Calculated properties

1. diffusion of selenium in bulk rhodium: RPBE (remark: the same calculation in r2SCAN missed its lab check) migration barrier of the pair of substitutional Se and a vacancy on Rh sites 1.34 eV